Ca-Y-Pt compound Ca₃YPt₄ [I4/mmm, No. 139], -1.5% strain applied along the [001] axis
functional: DFT (r2SCAN)
lattice constant a: 4.933 Å
lattice constant c: 13.67 Å
density: 9.877 g/cm³
mean distance to the nearest neighbour: 2.978 Å
shortest distance from Ca to its first shell of neighbours: 2.966 Å
longest distance from Ca to its first shell of neighbours: 3.489 Å

Pt-Cu compound Pt₃Cu₅ [I4̄m2, No. 119]
functional: PET-OMat-S (machine-learned potential)
formation energy: -0.14 eV/atom